DFT results

Formula, System, Method, Remark, Harmonic vibrational wavenumber ν̃ [cm-1]
amorphous SiO2 with 4.1 OH/nm², "band of the torsion of OH bonded to Si (mixed with the rock of CH3 bonded to N; the higher in wavenumber of 2 such; one mode per cell) at the reacting site after the step O-H* + SiMe3(NMe2) → O-SiMe2(NMe2)* + CH4, 1.5 nm² surface cell", rev-vdW-DF2, "such values missed their lab check in r2SCAN+rVV10; one small patch, and a learned potential made the glass; the product may have lower forms", 1045